Calculated properties

Within HSE06 hybrid DFT, a Ni-on-Ta substitution (Ni_Ta) in tetragonal Ta2Co [I4/mcm] (site fraction 1/16) is found to have a substitution energy of 0.6 eV.
orthorhombic Sn3Ge2 [Imma] was studied in DFT (PBEsol), where its bulk modulus equals 49 GPa.
Within MS-PBEl, the orthorhombic ScPd (110) surface [Cmcm] (9.4 Å thick film) is found to have a work function of 2.6 eV.
Within HSE06 hybrid DFT, tetragonal TaRh [P4/mmm] (remark: doubtful: it includes the strain energy of another functional's geometry) is found to have an energy of formation of -0.6 eV/atom.
Within HSE06 hybrid DFT, neutral interstitial O (O_i) in tetragonal NiCu5In2 [P4/mmm] (32-site supercell, all Δμ = 0 relative to the elemental phases) (remark: doubtful: it includes the strain energy of another functional's geometry) is found to have a defect formation energy of 0.1 eV.
Within HSE06 hybrid DFT, triclinic Ni2Br3Cl [P1] (remark: doubtful: it includes the strain energy of another functional's geometry) is found to have an energy of mixing from NiCl2 and NiBr2 in the P21/c structure of 2.282 meV/atom.
Co substituting for Mn in VCr2Mn [I4/mmm] (1 in 8) was studied in MACE-MPA-0 (machine-learned potential), where its substitution energy equals 0.5 eV.
A sheet of ZrTiSnS6 was studied in HISS, where its calculated widest gap near the Fermi level equals 1.785 eV and its calculated gap between filled and empty levels equals 1.785 eV.